In2 O5 Zn2 in No. 160 was studied in r2SCAN meta-GGA (remark: signs depend on the cell's orientation), where its piezoelectric constant e15 equals -0.01 C m⁻², its piezoelectric constant e22 equals -0.13 C m⁻², its piezoelectric constant e31 equals -0.03 C m⁻² and its piezoelectric constant e33 equals 0.15 C m⁻².
Within r2SCAN meta-GGA, Mg1 S2 Zn1 in No. 122 (remark: signs depend on the cell's orientation) is found to have a piezoelectric constant e14 of 0.22 C m⁻² and a piezoelectric constant e36 of 0.25 C m⁻².
Within r2SCAN meta-GGA, BeSnP2 in I-42d (remark: signs depend on the cell's orientation) is found to have a piezoelectric constant e14 of -0.06 C m⁻² and a piezoelectric constant e36 of -0.03 C m⁻².
Within r2SCAN meta-GGA, Ba1 Ca3 N12 O6 Si10 in No. 1 (remark: signs depend on the cell's orientation) is found to have a piezoelectric constant e31 of -0.21 C m⁻², a piezoelectric constant e32 of 0.00 C m⁻², a piezoelectric constant e33 of -0.15 C m⁻², a piezoelectric constant e34 of -0.24 C m⁻², a piezoelectric constant e35 of -0.09 C m⁻² and a piezoelectric constant e36 of -0.12 C m⁻².